DFT results

Calculations on antipolar orthorhombic (Pbca) ZrO2 with Ca on 6.25% of the cation sites and Ta on 12.5% of the cation sites (stress-free, one quasi-random Zr26Ta4Ca2O64 cell) with r2SCAN+rVV10 (remark: not checked against measurements) yield an energy referenced to the polar Pca21 structure of -10.8 meV per formula unit.
With RPBE//r2SCAN+rVV10, we obtain for the etch step (*Si)2(*SiH)Si• + PF5(g) → (*Si)2(*SiH)SiF + PF4(g) (the dangling bond taking F from PF5) on H/Si(100)-(2×1) with H-Si-Si-H dimers (A_cell = 1.18 nm²) (remark: not checked against measurements; other bonds change too) an E(separated products) − E(separated reactants) of -0.47 eV, an energy of the adsorbed products relative to the separated reactants of 0.03 eV and a desorption energy E_des of the volatile product of -0.49 eV.
With DD-PBE0 on HSE06 geometries, we obtain for Pt on the Ga site in cubic gallium arsenide (charge -2, spin 1/2, about Cs symmetry, nucleus: Pt with 4 As at 2.41 to 2.42 Å, part of the defect and with the most spin) (remark: transition-metal guests' couplings missed their lab check; much of the isotropic part may be the PAW potential's error; the orbital term is left out, and may be large) an average of the three principal values of the ¹⁹⁵Pt hyperfine tensor of -88.5 MHz.
Calculations on transport of a substitutional Mn atom with an accompanying vacancy on the Rh sublattice along the Σ3 (111)[1-10] symmetric tilt grain boundary of CsCl-prototype RhAl with DFT-PBEsol (remark: not checked against measurements; a path might leave an antisite behind) yield a migration barrier along [1-10] of 2.16 eV, a migration barrier along [11-2] of 2.16 eV, a lowest activation energy for migration along the boundary minus that in the bulk of -1.42 eV and a migration barrier in the easiest direction minus the bulk's, plus the segregation energy of -1.42 eV.
With LAK on r2SCAN geometries, we obtain for a Zn atom (bonded to 4 O at 1.88 to 2.14 Å) in amorphous Ga-Zn oxide (Ga:Zn = 2:1) (defect-free, quenched sample 4) (remark: such values missed their lab check; a learned potential made the glass) a C_Q(⁶⁷Zn) of 30.2 MHz.
With LAK on r2SCAN geometries, we obtain for wurtzite-phase CdS (P6_3mc) with an Ga concentration of 5.5×10²⁰ cm⁻³ (2.78% of the Cd sites) (periodically arranged neutral impurities, cell dimensions from r2SCAN+rVV10 for the undoped crystal, no spin-orbit interaction) (remark: the same calculation in HSE06 missed its lab check) a shift of the absorption onset to higher energy on filling the rigid bands of the undoped host with as many electrons of 1.026 eV, an electron effective mass from the plasma frequency (undoped host, rigid bands, same n) of 0.382 m₀ and an unscreened plasma energy of the undoped host in the rigid-band approximation at the same electron concentration of 1.41 eV.
Calculations on Al(CH3)3Cl on Al/Ru-terminated RuAl(110) with rev-vdW-DF2 (remark: some starts fell apart, so it may be short-lived) yield a q_ads (Bader) of -0.57 e, a work-function difference between the surface with and without the adsorbate, one adsorbate per 1.01 nm² of -0.21 eV and a harmonic ν_max of the adsorbate of 3048 cm^-1.
Calculations on reacted RuO4 (turned into HO4Ru (with H from the slab, on Ge)) on Ge(100)-(2×1), with one OH and one H on each dimer, and every OH on the same side of the row (coverage 0.78 per nm²) with r2SCAN on r2SCAN+rVV10 geometries (remark: other products may be lower) yield an adsorption-induced vacuum level shift ΔE_vac (relative to the surface without adsorbate) of 0.67 eV.
With B2GP-PLYP-D3(BJ)//ωB97X-D3(BJ), we obtain for the gas-phase dissociative ionization e⁻ + AsH(NMe2) → AsH + NMe2⁺ (rearranged) + 2 e⁻ (remark: not checked against measurements) a thermodynamic threshold energy at 0 K of 8.11 eV.
With DFT-r2SCAN, we obtain for an O atom (bonded to 3 Ga; 2.91 Å from the defect) at an O vacancy holding one H (charge +1; as H on metal; the missing O was bonded to 1 In, 2 Ga and 1 Zn; nearest metals Ga at 1.8 Å, Zn at 2.1 Å, Ga at 2.3 Å, In at 2.4 Å and Ga at 3.5 Å) in non-crystalline In–Ga–Zn oxide with [In]:[Ga]:[Zn] = 1:4:1 (remark: not checked against measurements; a learned potential made the glass; without the cell's charged background, about 0.2 eV higher per unit of positive charge; with the core hole its sign may differ) an initial-state ΔBE(O 1s) vs. the O mean in the defect-free film of 0.00 eV and a change in the atom's initial-state O 1s binding energy on introducing the defect of 0.03 eV.
With DFT-r2SCAN, we obtain for P on C's site at the Si core of the basal 90° Shockley partial in SiC (P63mc) (4H polytype, Burgers vector 1/3⟨1-100⟩, line along ⟨11-20⟩, glide plane (0001), core structure: glide set, with the double-period reconstruction, one defect per 12.3 Å of line) a d_min(P–X) in bulk, X = any neighboring atom, charge state +1 of 2.15 Å and a Löwdin charge of P in the bulk, charge state +1 of -0.11 e.
Calculations on an O atom (bonded to 1 Ga and 2 Zn at 1.84 to 1.96 Å) in non-crystalline In–Ga–Zn oxide with [In]:[Ga]:[Zn] = 2:1:3 (pristine structure from quench run 7) with LAK on r2SCAN geometries (remark: such values missed their lab check; a learned potential made the glass) yield an oxygen-17 quadrupolar coupling C_Q of 4.20 MHz.